First-principles data

| formula | case | theory | remark | log10 of the forward rate constant in s⁻¹ (200 °C) | log10 of the forward rate constant in s⁻¹ (300 °C) | log10 of the forward rate constant in s⁻¹ (400 °C) | log10 of the backward rate constant in s⁻¹ (300 °C, per site at unit coverages) |
|---|---|---|---|---|---|---|---|
| CH2CCCH2CHC* → CH2CCCHCHC* + H* on Ir(211) | - | harmonic transition-state theory on r²SCAN+rVV10//rev-vdW-DF2 | the same calculation in rev-vdW-DF2 missed its lab check on barriers | 3.0 | 4.9 | 6.2 | -0.1 |
| the reaction CH2C(C)O* → CHC(C)O* + H* on Mo(111) | - | harmonic transition-state theory on optB88-vdW//rev-vdW-DF2 | the same calculation in rev-vdW-DF2 missed its lab check on barriers | 3.2 | 4.9 | 6.1 | 3.4 |
| the reaction Zn(hfac)* → Zn* + hfac* on Ru(0001) | hfac: hexafluoroacetylacetonate | harmonic transition-state theory on r²SCAN+rVV10//rev-vdW-DF2 | the same calculation in rev-vdW-DF2 missed its lab check on barriers; the saddle has no imaginary mode on a rigid slab; an earlier saddle may be higher | 10.4 | 10.8 | 11.1 | 10.5 |
| CH3CH2CH* → CH3CH2C* + H* on Rh(211) | - | harmonic transition-state theory on optB88-vdW//rev-vdW-DF2 | the same calculation in rev-vdW-DF2 missed its lab check on barriers | 10.4 | 10.8 | 11.1 | 5.8 |